{"compound": "In2GaAs2Sb", "space_group": "P3m1", "method": "GGA-PBEsol", "a-axis length [angstrom]": 4.310, "cell parameter along the c axis [angstrom]": 21.24}